DFT results

DFT-PBEsol predicts that the point defect Ag_Zn (next to 3 S and 1 Te) in Zn6S4TeSe (R3) (1 in 12) has a substitution energy of 1.85 eV. r2SCAN+rVV10 predicts that the point defect N_P (next to 2 Al and 2 Ga) in InGa2AlP4 (P-4m2) (1 in 16) (remark: doubtful: it includes the strain energy of another functional's geometry) has a substitution energy of 0.36 eV. DFT (LDA) gives In substituting for Cd in CdSiCTe (R3m) (1 in 7) (remark: doubtful: it includes the strain energy of another functional's geometry) a substitution energy of -0.75 eV. PBE+D4 predicts that the point defect Zn_Ag (next to 3 Br and 3 Cl) in Ag3ClBr2 (P-3m1) (1 in 12) (remark: doubtful: it includes the strain energy of another functional's geometry) has a substitution energy of 0.27 eV. PET-OMAD-S (machine-learned potential) gives the point defect Sb_Te (site 3 of 3) in NbWSTe3 (P3m1) (1 in 12) (remark: doubtful: it includes the strain energy of another functional's geometry) a substitution energy of 0.62 eV. PET-MAD-S 1.6 (machine-learned potential) gives the point defect W_Re in cubic rhenium(VI) oxide (1 in 8) a substitution energy of -2.05 eV. DFT-PBE gives the point defect Bi_Mn in PbMnO4 (Cmmm) (under -1.2% of biaxial strain in the (001) plane ({001} on the underlying tetragonal axes), 1 in 4) (remark: doubtful) a substitution energy of 2.38 eV. DFT-r2SCAN gives the point defect N_C (site 6 of 6) in TiSiC2 (P3m1) (1 in 24) a substitution energy of -2.33 eV. DFT-PBE predicts that the point defect P_Ge (site 2 of 6) in ordered Sn0.25Ge0.375Si0.375 (P1) (1 in 12) (remark: doubtful: it includes the strain energy of another functional's geometry) has a substitution energy of 0.31 eV. BLYP predicts that the point defect Sr_Ba in Ba3P (P-31m) (1 in 18) (remark: doubtful: it includes the strain energy of another functional's geometry) has a substitution energy of -0.13 eV. PBE+D3(BJ) predicts that the point defect P_Si (next to 1 C) in Si7C (P-43m) (1 in 28) (remark: doubtful: it includes the strain energy of another functional's geometry) has a substitution energy of 0.18 eV. DFT-PBE predicts that the point defect Ti_Na in NaCuAs (P63/mmc) (1 in 8) (remark: doubtful) has a substitution energy of -0.66 eV. DFT-PBEsol gives the point defect La_Mg (site 2 of 3) in ordered Mg0.375Zn0.625O (Pm) (1 in 6) a substitution energy of -0.06 eV. DFT-PBEsol predicts that Co substituting for Y in Ga3YN4 (P-43m) (1 in 4) (remark: doubtful) has a substitution energy of 3.87 eV. MACE-MPA-0 (machine-learned potential) predicts that the point defect Cu_Li in Li3NbS4 (P-43m) (1 in 12) has a substitution energy of 1.57 eV. PET-MAD-S 1.6 (machine-learned potential) predicts that the point defect Ba_La in KLaSiS4 (P21/m) (1 in 4) has a substitution energy of 1.71 eV. DFT-PBE predicts that the point defect Lu_Sr in SrCu2O2 (Fddd) (1 in 6) has a substitution energy of 0.45 eV. DFT-PBEsol gives the point defect F_N (site 1 of 3) in Ti6CN5 (P-1) (1 in 10) a substitution energy of -0.04 eV. BLYP predicts that the point defect Au_Cd in wurtzite cadmium monosulfide (1 in 18) (remark: doubtful: it includes the strain energy of another functional's geometry) has a substitution energy of 2.71 eV. DFT (LDA) gives the point defect Bi_Se (next to 3 Mo) in WMoSe2Te2 (P3m1) (1 in 8) (remark: doubtful: it includes the strain energy of another functional's geometry) a substitution energy of 1.95 eV. PET-MAD-S 1.6 (machine-learned potential) predicts that the point defect Hf_Nb in ordered Ta0.5Nb0.5C (P-6m2) (1 in 8) has a substitution energy of -0.57 eV. r2SCAN+rVV10 predicts that the point defect In_Sn in ilmenite-type magnesium metastannate (1 in 8) (remark: doubtful: it includes the strain energy of another functional's geometry) has a substitution energy of 2.82 eV. PET-OMat-S+D3(BJ) (machine-learned potential) predicts that Pb substituting for In in InGa4P2As3 (R3m) (1 in 4) has a substitution energy of 1.06 eV. PET-OMAD-S (machine-learned potential) gives the point defect Ga_Si (site 5 of 5) in ordered Ge0.375Si0.625 (Pm) (1 in 20) a substitution energy of 0.14 eV. SevenNet-l3i5 (machine-learned potential) predicts that the point defect B_C in Zr2AlC MAX phase (P63/mmc) (1 in 8) has a substitution energy of 1.07 eV. DFT (LDA) gives W substituting for Mo in NbMoN2 (P-6m2) (1 in 9) (remark: doubtful: it includes the strain energy of another functional's geometry) a substitution energy of 0.36 eV. DFT-PBE predicts that the point defect Si_As in Mg6As2BiSb (Fmm2) (1 in 10) has a substitution energy of 1.68 eV. SevenNet-l3i5 (machine-learned potential) gives the point defect In_Al (site 3 of 4) in ordered AlP0.75As0.25 (R3m) (1 in 16) a substitution energy of 0.88 eV. DFT-r2SCAN gives the point defect Fe_Cu in IrCoCu2Al4 (Cmm2) (1 in 8) (remark: doubtful: it includes the strain energy of another functional's geometry) a substitution energy of 0.83 eV. DFT-r2SCAN predicts that Zn substituting for Al in YInAlN3 (P3m1) (1 in 9) has a substitution energy of 3.40 eV. DFT-PBEsol predicts that Ag substituting for Mg (site 1 of 4) in LiMg7 (P-6m2) (1 in 28) (remark: doubtful) has a substitution energy of -0.30 eV. vdW-DF2 gives the point defect Ge_Al in CdInAlO4 (R3m) (1 in 4) (remark: doubtful: it includes the strain energy of another functional's geometry) a substitution energy of 4.99 eV.